Computed values

Crystal & Symmetry & Case & Method & Remark & ΔEf (q = 0) at a hydrostatic volume change ΔV/V0 = -1.5% [meV] & ΔEf (q = 0) at a hydrostatic volume change ΔV/V0 = +1.5% [meV] & Change in defect formation energy at -2% biaxial strain in the (001) plane for charge state 0 [meV] & Change in defect formation energy at +2% biaxial strain in the (001) plane for charge state 0 [meV] & Change in defect formation energy at -1% strain under uniaxial stress along [100], charge state 0 [meV] & Change in defect formation energy at +1% strain under uniaxial stress along [100], charge state 0 [meV] \\
\hline
beta-gallium(III) oxide & C2/m & nearest-neighbor Mg_Ga–Ca_Ga pair, in its lowest form at each charge & HSE & not checked against measurements & 278 & -281 & 782 & -863 & 146 & -147 \\